DFT results

r²SCAN predicts that Zr$_{8}$Co$_{3}$Pd (C222, No. 21) has a mean Bader charge (Zr) of 0.86 e, a mean Bader charge (Co) of -1.67 e and a mean Bader charge (Pd) of -1.85 e.

r2SCAN+rVV10 predicts that C$_{26}$H$_{32}$Cd$_{2}$N$_{6}$O$_{12}$ (P$\bar{1}$, No. 2) has a mean Bader charge (N) of -0.98 e, a mean Bader charge (H) of 0.21 e, a mean Bader charge (Cd) of 1.38 e, a mean Bader charge (C) of 0.44 e and a mean Bader charge (O) of -1.26 e.